First-principles data

Rb₂CrF₄ (I4/mmm) was studied in r²SCAN+U (remark: the magnetic order is undecided), where its total magnetic moment per atom equals 0.57 Bohr magnetons per atom.